Crystal	Functional	Remark	Log10 of the rate constant in cm³ molecule⁻¹ s⁻¹ (100 °C, high-pressure limit)	Log10 of the rate constant in cm³ molecule⁻¹ s⁻¹ (200 °C, high-pressure limit)	Log10 of the rate constant in cm³ molecule⁻¹ s⁻¹ (300 °C, high-pressure limit)	Log10 of the rate constant in cm³ molecule⁻¹ s⁻¹ (400 °C, high-pressure limit)
SiBr₄ + AlH₃ → SiHBr₃ + AlH₂Br (gas-phase ligand exchange)	transition-state theory with Eckart tunneling on PW6B95-D3(BJ)//ωB97X-D3(BJ)	not checked against measurements; overstated, as the saddle lies below the reactants	-13.0	-13.1	-13.1	-13.1